First-principles data

[r²SCAN ΔSCF on r²SCAN+rVV10 geometries] Si(111) slab with every first-layer Si singly terminated by Cl, F atom (bonded to Si of the surface; F-surface Si 1.61 Å) of reacted XeF2 (split into Xe (with no bond to the surface) and 2 × F (on Si)), coverage 0.87 per nm² (remark: its lab check passed, but had no case like this; other products may be lower): BE(F 1s) relative to E_vac of the surface prior to adsorption (single-line experimental calibration) = 690.42 eV
[PBEsol ΔSCF on r²SCAN+rVV10 geometries] clean (001) face of HfO2 in the monoclinic phase, F atom (in C4F4; bonded to C; F-C 1.34 Å; one of 2 alike) of reacted hexafluorobutadiene (split into C4F4 (on Hf and O) and 2 × F (on Hf)), coverage 0.95 per nm² (remark: its lab check passed, but had no case like this; the surface is metastable, as it has a lower form; other products may be lower): BE(F 1s) relative to E_vac of the surface prior to adsorption (single-line experimental calibration) = 692.67 eV
[HSE06 ΔSCF on r²SCAN+rVV10 geometries] bare β-Ga2O3(010), F atom (in F4Mo; bonded to Mo; F-Mo 1.82 Å) of reacted MoF6 (split into F4Mo (on Ga and O) and 2 × F (on Ga)), coverage 0.73 per nm² (remark: its lab check passed, but had no case like this; the surface is metastable, as it has a lower form; other products may be lower; less sure, as electrons probably drifted into a level that the hole pulls down): BE(F 1s) relative to E_vac of the surface prior to adsorption (single-line experimental calibration) = 691.66 eV